DFT results

rhombohedral lanthanum manganese carbide (La₁₁Mn₃C₁₈) (space group R-3) was studied in r²SCAN, where its electric field gradient (EFG) Vzz at manganese nuclei equals 8.19 ×10²¹ V/m², its asymmetry parameter η of the Mn EFG tensor equals 0.36, its magnitude of the Mn quadrupole coupling constant equals 65.4 MHz and its highest zero-field quadrupole resonance frequency of the Mn nuclei equals 19.1 MHz.

tetragonal NbMnGa₂ intermetallic (space group P4/mmm) was studied in r²SCAN, where its electric field gradient (EFG) Vzz at niobium nuclei equals 4.15 ×10²¹ V/m², its asymmetry parameter η of the Nb EFG tensor equals 0.00, its magnitude of the Nb quadrupole coupling constant equals 32.1 MHz, its highest zero-field quadrupole resonance frequency of the Nb nuclei equals 5.35 MHz, its electric field gradient (EFG) Vzz at manganese nuclei equals 5.33 ×10²¹ V/m² and its asymmetry parameter η of the Mn EFG tensor equals 0.00.

hexagonal BaMgAg intermetallic (space group P-62m) was studied in r²SCAN, where its electric field gradient (EFG) Vzz at barium nuclei equals 4.68 ×10²¹ V/m², its asymmetry parameter η of the Ba EFG tensor equals 0.31, its magnitude of the Ba quadrupole coupling constant equals 26.7 MHz, its highest zero-field quadrupole resonance frequency of the Ba nuclei equals 13.6 MHz, its electric field gradient (EFG) Vzz at magnesium nuclei equals 0.65 ×10²¹ V/m² and its asymmetry parameter η of the Mg EFG tensor equals 0.91.

Within r²SCAN, hexagonal CdKP₃O₉ (space group P-6c2) is found to have an electric field gradient (EFG) Vzz at potassium nuclei of 2.03 ×10²¹ V/m², an asymmetry parameter η of the K EFG tensor of 0.00, a magnitude of the K quadrupole coupling constant of 2.96 MHz, a highest zero-field quadrupole resonance frequency of the K nuclei of 1.48 MHz, an electric field gradient (EFG) Vzz at cadmium nuclei of -0.37 ×10²¹ V/m² and an asymmetry parameter η of the Cd EFG tensor of 0.00.

Within r²SCAN+rVV10, tetragonal lanthanum zinc selenide (La₄ZnSe₃) (space group I4/mmm) is found to have an electric field gradient (EFG) Vzz at zinc nuclei of 1.62 ×10²¹ V/m², an asymmetry parameter η of the Zn EFG tensor of 0.00, a magnitude of the Zn quadrupole coupling constant of 4.78 MHz and a highest zero-field quadrupole resonance frequency of the Zn nuclei of 1.43 MHz.

Within r²SCAN+rVV10, monoclinic Sn₂Ag₃GeTe₆ (space group C2/m) is found to have an electric field gradient (EFG) Vzz at tin nuclei of -0.63 ×10²¹ V/m², an asymmetry parameter η of the Sn EFG tensor of 0.43, an electric field gradient (EFG) Vzz at germanium nuclei of 0.34 ×10²¹ V/m², an asymmetry parameter η of the Ge EFG tensor of 0.69, a magnitude of the Ge quadrupole coupling constant of 1.59 MHz and a highest zero-field quadrupole resonance frequency of the Ge nuclei of 0.255 MHz.

monoclinic Ca₂Pt₂ZnSn₃ intermetallic (space group Cm) was studied in r²SCAN, where its electric field gradient (EFG) Vzz at zinc nuclei equals 5.02 ×10²¹ V/m², its asymmetry parameter η of the Zn EFG tensor equals 0.06, its magnitude of the Zn quadrupole coupling constant equals 14.8 MHz and its highest zero-field quadrupole resonance frequency of the Zn nuclei equals 4.44 MHz.

Within r²SCAN+rVV10, Rb2CaSn2S4 (space group C2/m) is found to have an electric field gradient (EFG) Vzz at rubidium nuclei of -4.54 ×10²¹ V/m², an asymmetry parameter η of the Rb EFG tensor of 0.57, a magnitude of the Rb quadrupole coupling constant of 14.7 MHz, a highest zero-field quadrupole resonance frequency of the Rb nuclei of 7.72 MHz, an electric field gradient (EFG) Vzz at calcium nuclei of -1.00 ×10²¹ V/m² and an asymmetry parameter η of the Ca EFG tensor of 0.32.

tetragonal Ti₅Tc₄Cu intermetallic (space group P4/mmm) was studied in r²SCAN, where its electric field gradient (EFG) Vzz at copper nuclei equals -2.67 ×10²¹ V/m², its asymmetry parameter η of the Cu EFG tensor equals 0.00, its magnitude of the Cu quadrupole coupling constant equals 14.2 MHz and its highest zero-field quadrupole resonance frequency of the Cu nuclei equals 7.11 MHz.

CsMn4O8 (space group C2/m) was studied in r²SCAN+U, where its electric field gradient (EFG) Vzz at cesium nuclei equals -18.1 ×10²¹ V/m², its asymmetry parameter η of the Cs EFG tensor equals 0.03, its magnitude of the Cs quadrupole coupling constant equals 1.50 MHz and its highest zero-field quadrupole resonance frequency of the Cs nuclei equals 0.321 MHz.

orthorhombic CdC₁₀N₂H₈Br₂ (space group Cmmm) was studied in r²SCAN+rVV10, where its electric field gradient (EFG) Vzz at nitrogen nuclei equals -6.93 ×10²¹ V/m², its asymmetry parameter η of the N EFG tensor equals 0.23, its magnitude of the N quadrupole coupling constant equals 3.42 MHz, its highest zero-field quadrupole resonance frequency of the N nuclei equals 2.77 MHz, its electric field gradient (EFG) Vzz at cadmium nuclei equals -9.04 ×10²¹ V/m² and its asymmetry parameter η of the Cd EFG tensor equals 0.17.

BaAg2Au (space group R3m) was studied in r²SCAN, where its electric field gradient (EFG) Vzz at barium nuclei equals -6.85 ×10²¹ V/m², its asymmetry parameter η of the Ba EFG tensor equals 0.00, its magnitude of the Ba quadrupole coupling constant equals 39.1 MHz and its highest zero-field quadrupole resonance frequency of the Ba nuclei equals 19.5 MHz.

rhombohedral Ti₃Cr₈Al intermetallic (space group R3m) was studied in r²SCAN, where its electric field gradient (EFG) Vzz at aluminum nuclei equals -0.10 ×10²¹ V/m², its asymmetry parameter η of the Al EFG tensor equals 0.00, its magnitude of the Al quadrupole coupling constant equals 0.356 MHz and its highest zero-field quadrupole resonance frequency of the Al nuclei equals 0.107 MHz.

Within r²SCAN, orthorhombic erbium tungsten carbide (ErWC₂) (space group Pnma) is found to have an electric field gradient (EFG) Vzz at tungsten nuclei of 20.4 ×10²¹ V/m² and an asymmetry parameter η of the W EFG tensor of 0.42.

Within r²SCAN, PrPdSn (space group P-62m) is found to have an electric field gradient (EFG) Vzz at tin nuclei of 9.79 ×10²¹ V/m² and an asymmetry parameter η of the Sn EFG tensor of 0.24.

Within r²SCAN, tetragonal MgTa₂Rh₃ intermetallic (space group P4/mmm) is found to have an electric field gradient (EFG) Vzz at magnesium nuclei of 0.02 ×10²¹ V/m², an electric field gradient (EFG) Vzz at tantalum nuclei of 2.83 ×10²¹ V/m², an asymmetry parameter η of the Ta EFG tensor of 0.00, a magnitude of the Ta quadrupole coupling constant of 217 MHz and a highest zero-field quadrupole resonance frequency of the Ta nuclei of 46.4 MHz.